| Compound | Case | Functional | Remark | E<sub>sol</sub> vs. isolated Co atom [eV] |
|---|---|---|---|---|
| Co atom dissolved interstitially in amorphous SnO<sub>2</sub> | charge state q = +3, electron chemical potential at midgap, average over the cells' most stable sites | DD-PBE0 on r²SCAN geometries | not checked against measurements; a learned potential made the glass | -7.50 |
| an extra Co atom in amorphous Y2O3 | charge -1, Fermi level at mid-gap, mean over cells' lowest sites | DD-PBE0 on r²SCAN geometries | not checked against measurements; a learned potential made the glass; charge or spin leaves the guest in some cells; the glass settled further in some cells | -0.14 |